DFT results

amorphous HfO2 with 6.7 OH per nm², C atom (bonded to 2 N, and to Hf of the surface) of intact adsorbed 1,3-dimethylimidazol-2-ylidene, coverage 0.84 per nm²; r²SCAN ΔSCF on r²SCAN+rVV10 geometries (remark: its lab check passed, but had no case like this; one small patch, and a learned potential made the glass); C 1s core ionization energy (relative to the vacuum level of the surface with no adsorbate, calibrated using one experimental peak) 290.24 eV
bare (-111) surface of monoclinic ZrO₂, C atom (bonded to 2 C and N) of intact adsorbed aniline, coverage 0.75 per nm²; r²SCAN ΔSCF on r²SCAN+rVV10 geometries (remark: its lab check passed, but had no case like this); C 1s core ionization energy (relative to the vacuum level of the surface with no adsorbate, calibrated using one experimental peak) 291.23 eV
amorphous Al₂O₃ bearing 7.2 OH groups per square nanometer, C atom (bonded to 3 H and Si; one of 3 alike) of intact adsorbed SiMe3(NMe2), coverage 0.90 per nm²; PBEsol ΔSCF on r²SCAN+rVV10 geometries (remark: its lab check passed, but had no case like this; one small patch, and a learned potential made the glass; the surface is metastable, as it has a lower form); C 1s core ionization energy (relative to the vacuum level of the surface with no adsorbate, calibrated using one experimental peak) 289.69 eV
(101) face of alpha-cristobalite SiO₂ carrying 4.9 hydroxyls per square nanometre as single silanols, C atom (in C6H15HfO3; bonded to H, O and 2 C; one of 2 alike) of the adsorbed product of the step O-Hf(OiPr)3* + H2O → O-Hf(OH)(OiPr)2* + iPrOH (earlier: Hf(OiPr)4 monomer binds at O-H and loses OiPr as iPrOH), coverage 0.61 per nm²; r²SCAN ΔSCF on r²SCAN+rVV10 geometries (remark: its lab check passed, but had no case like this; the product may have lower forms); C 1s core ionization energy (relative to the vacuum level of the surface with no adsorbate, calibrated using one experimental peak) 291.99 eV
Si(100)-(2×1), with one F on each dimer atom, C atom (in C5H13AlO; bonded to 3 H and C; one of 2 alike) of reacted AlMe2(OiPr) (turned into C5H13AlFO (with F from the slab, on Si)), coverage 0.85 per nm²; PBEsol ΔSCF on r²SCAN+rVV10 geometries (remark: its lab check passed, but had no case like this; other products may be lower); C 1s core ionization energy (relative to the vacuum level of the surface with no adsorbate, calibrated using one experimental peak) 290.70 eV
bare, unpassivated amorphous InGaZnO₄, C atom (bonded to 3 H and N; C-N 1.48 Å) of intact adsorbed (3-dimethylaminopropyl)dimethylindium, coverage 0.86 per nm²; HSE06 ΔSCF on r²SCAN+rVV10 geometries (remark: its lab check passed, but had no case like this; one small patch, and a learned potential made the glass; partly dissociated, with a bond stretched by over 18%; at best metastable, as a reacted form is lower); C 1s core ionization energy (relative to the vacuum level of the surface with no adsorbate, calibrated using one experimental peak) 292.50 eV
amorphous Si₃N₄ (NH₂: 4.3 nm⁻², NH: 4.3 nm⁻²), C atom (bonded to 3 H and C) of intact adsorbed BuNH2, coverage 0.86 per nm²; PBEsol ΔSCF on r²SCAN+rVV10 geometries (remark: its lab check passed, but had no case like this; one small patch, and a learned potential made the glass; the surface is metastable, as it has a lower form; a bond of the surface opens); C 1s core ionization energy (relative to the vacuum level of the surface with no adsorbate, calibrated using one experimental peak) 290.05 eV
Ir(111)-(2×2) with 0.25 ML of O in fcc sites, C atom (bonded to 3 H and C) of intact adsorbed BuSH, coverage 0.98 per nm²; RPBE ΔSCF on r²SCAN+rVV10 geometries (remark: its lab check passed, but had no case like this); E_B(C 1s) (E_F = 0, calibrated to one experimental line) 284.22 eV
gaseous dicobalt octacarbonyl (Co2(CO)8), C atom (bonded to O and 2 Co; one of 8 alike), isolated molecule; r²SCAN ΔSCF on r²SCAN+rVV10 geometries; carbon 1s ionisation energy referred to the vacuum level and calibrated against one measured line 293.29 eV; E_B(C 1s) − E_B(C 1s of C bonded to 4 H in gas-phase CH₄) 2.45 eV; initial-state term of ΔE_B(C 1s) relative to C attached to 4 H in CH₄ gas 4.39 eV; final-state effect on the C 1s core-electron binding energy shift from C bonded to 4 H in gaseous CH₄ -1.94 eV
Mo(110), with half a layer of O in threefold hollows (2×1), C atom (in C2H5; bonded to 3 H and C) of reacted GaEt3 (split into C4H10Ga (on O) and C2H5 (on Mo)), coverage 0.89 per nm²; RPBE ΔSCF on r²SCAN+rVV10 geometries (remark: its lab check passed, but had no case like this; other products may be lower); E_B(C 1s) (E_F = 0, calibrated to one experimental line) 284.29 eV
Ru(0001) with 1 ML of H in fcc sites, C atom (in C11H24N3Zr, which has no bond to the surface; bonded to H, 2 C and Zr; one of 5 alike) of reacted ZrCp(NMe2)3 (turned into C11H24N3Zr (with H from the slab, with no bond to the surface)), coverage 0.99 per nm²; PBEsol ΔSCF on r²SCAN+rVV10 geometries (remark: its lab check passed, but had no case like this; other products may be lower; the hole is probably overscreened in this small cell; a charge-transfer final state, so the main line may lie higher); E_B(C 1s) (E_F = 0, calibrated to one experimental line) 285.64 eV
gaseous iodoethane (EtI), C atom (bonded to 3 H and C), isolated molecule; r²SCAN ΔSCF on r²SCAN+rVV10 geometries; carbon 1s ionisation energy referred to the vacuum level and calibrated against one measured line 291.10 eV; E_B(C 1s) − E_B(C 1s of C bonded to 4 H in gas-phase CH₄) 0.26 eV; initial-state term of ΔE_B(C 1s) relative to C attached to 4 H in CH₄ gas 0.86 eV; final-state effect on the C 1s core-electron binding energy shift from C bonded to 4 H in gaseous CH₄ -0.60 eV